* YBS3O12 (C2/c), O monovacancy (V_{O}), Wyckoff position 8f (0.15, 0.15, 0.32): r2SCAN with HSE06 band edges (remark: further charges may be stable) unpaired-electron count n_unp at a net charge of +2 0.00, unpaired-electron count n_unp at a net charge of +1 1, unpaired-electron count n_unp at a net charge of 0 0.00
* orthorhombic CaTa2O6, O vacancy (V_{O}) diffusion, ion charge: -2, path: the easiest: HSE06 on a learned potential's paths migration barrier 0.96 eV
* CrO(SeO4) (P-1), (100) slab, terminated by half a plane of O, with Se, O, half a plane of O and O beneath, from the bulk band edges: r2SCAN ionisation energy 8.63 eV
* Cd4TeSeS2 (I-42m), Fe on Cd's site, in the growth that favours it most: r2SCAN+rVV10 with HSE06 band edges formation energy with the Fermi level at midgap 0.43 eV
* Dy2Cu(SO4)2(TeO3)2(011) (P-1), terminated by half a plane of O, with half a plane of S2O2, O, half a plane of O and Dy beneath, from the bulk band edges: r2SCAN (remark: 4f levels left out) ionisation energy 8.65 eV
* HgInAsSe (R3m), N on Se's site: r2SCAN+rVV10 with HSE06 band edges E(0/-) - E_VBM 0.02 eV, E_CBM - E(0/-) 0.18 eV
* HfZrO4 (Pc), Al on Zr's site next to Si on Hf's site, an ordered alloy: HSE06 (remark: some electrons of Al_Zr–Si_Hf(-2) may be the host's own) total magnetic moment in charge state -2 1 μB
* ordered In0.875Al0.125P (F-43m), neutral In monovacancy (V_{In}), 4a position, fractional coordinates 0, 0, 0, indium-rich environment: r2SCAN+rVV10 E_f (unrelaxed) 5.07 eV
* TbZn3(101) (Pnma), TbZn-terminated, with Zn beneath: r2SCAN surface energy σ 1.42 J/m^2
* ordered In0.25Al0.75N (Cm), N-on-In antisite (N_{In}): HSE06 E(0/-) - E_VBM 2.03 eV, E_CBM - E(0/-) 1.47 eV
* β-SnS, S-site Cl (Cl_{S}): HSE06 (remark: By its imaginary polar vibration the perfect crystal would distort at 0 K, and these numbers are for the undistorted form) E(+/0) - E_VBM 0.56 eV, E_CBM - E(+/0) 0.00 eV
* ordered Mg0.25Cd0.25Zn0.5Te (I-42m), Mg monovacancy (V_{Mg}): r2SCAN+rVV10 with HSE06 band edges (remark: further charges may be stable) unpaired-electron count n_unp at a net charge of +2 0.00, unpaired-electron count n_unp at a net charge of 0 0.00, unpaired-electron count n_unp at a net charge of -1 1, unpaired-electron count n_unp at a net charge of -2 0.00
* C2H2AgClN2S2 (P212121), (001) surface, ending in H over N, from the bulk band edges: r2SCAN+rVV10 ionisation energy 6.08 eV
* SrGa2O4(100) (P21/c), O-terminated, with Sr beneath: r2SCAN occupied surface-state level above the bulk VBM 0.71 eV, direction-averaged surface stress (tensile positive) 0.0 N/m
* Rb2S2 (P-62m), S-site As (As_{S}), 4h position, fractional coordinates 1/3, 2/3, 0.18, in the growth environment where the defect forms most easily: r2SCAN+rVV10 with HSE06 band edges formation energy with the Fermi level at midgap 2.24 eV
* ScRh3C(111) (Pm-3m), terminated by half a plane of C, with ScRh3 beneath: r2SCAN displacement of surface carbon atoms away from the middle of the slab -0.23 Å